DFT results

| Crystal | Symmetry | Method | Remark | Ratio of bulk to shear moduli (K/G) | Longitudinal speed of sound [km s⁻¹] | Transverse acoustic velocity [km s⁻¹] | Average sound speed v_avg [km s⁻¹] | T_D [K] | κ_L,min [W m⁻¹ K⁻¹] |
|---|---|---|---|---|---|---|---|---|---|
| Pd2FeV | P4/mmm, No. 123 | r²SCAN | metallic, and in good metals electrons carry most of the heat | 1.93 | 5.55 | 3.07 | 3.42 | 423 | 1.1 |